Simulation summary

compound & space group & theory & remark & result & observed \\
\hline
HfSi₃C₂Ge₂ & P3m1, trigonal & PET-OMAD-S (machine-learned potential) & without LO-TO splitting & highest Γ-point phonon frequency 794 cm⁻¹ & - \\
InBAsP & Pmm2, orthorhombic & PET-OMat-S (machine-learned potential) & - & B0 81 GPa & - \\
hexagonal diamond Sn & P6₃/mmc, hexagonal & vdW-DF-cx & - & G_Hill 21.47 GPa; VRH Young's modulus 54.74 GPa; C11 72.69 GPa; C12 28.54 GPa; C13 19.55 GPa; C33 84.48 GPa & Sn (I41/amd): shear modulus = 20.8 GPa, Young's modulus = 55 GPa (298 K) \\
In2GaAlS6 & P-6m2 & LDA & - & calculated Eg 0.33 eV & - \\